[r²SCAN] MgZn3Se4 (P-43m): lattice constant a = 5.736 angstrom
[HSE06] ScGe2TaO8 (I-4): lattice constant a = 4.789 angstrom, lattice constant c = 10.40 angstrom
[r²SCAN] VCo2B4 (Immm): lattice constant a = 2.973 angstrom, cell parameter along the b axis = 2.957 angstrom, lattice constant c = 12.22 angstrom, calculated density = 6.554 g/cm³, mean nearest-neighbour distance = 1.903 angstrom, average bond length from V to its 12 closest atoms = 2.298 angstrom
[r²SCAN] InSb (P3m1), tellurium on the antimony site (Te(Sb)), 1 in every 18 substituted: lattice constant a = 4.666 angstrom, lattice constant c = 7.564 angstrom, mean distance between the dopant and its 4 nearest neighbours = 2.960 angstrom, volumetric strain based on volume per atom = 1.276 %
[r²SCAN] Ga3Al5As4Sb4 (R3m), Si substituting for Sb (site 4 of 4), 1 in 12: lattice constant a = 4.163 angstrom, lattice constant c = 82.23 angstrom, mean distance between the dopant and its 4 nearest neighbours = 2.438 angstrom, volumetric strain based on volume per atom = -1.149 %
[r²SCAN] MgV2O4 (I4_1/amd), ruthenium on the vanadium site (Ru(V)), 1 in every 8 substituted: lattice constant a = 5.913 angstrom, lattice constant c = 8.468 angstrom, mean distance between the dopant and its 6 nearest neighbours = 2.088 angstrom, volumetric strain based on volume per atom = 0.601 %
[r²SCAN] Cd3Zn5Se4Te4 (R3m): lattice constant a = 4.275 angstrom, lattice constant c = 84.68 angstrom
[r²SCAN] Sc4In3AlN8 (Pmm2): lattice constant a = 3.189 angstrom, cell parameter along the b axis = 6.407 angstrom, lattice constant c = 9.006 angstrom